Calculations on orthorhombic ZnAlNO in #26 with HSE06 (remark: doubtful) yield a harmonic mean of the directional hole effective masses of 0.944 m₀.

With r2SCAN, we obtain for Cs2TiCl2Br4 in I4/mmm (remark: doubtful) a harmonic mean of the directional hole effective masses of 1.236 m₀.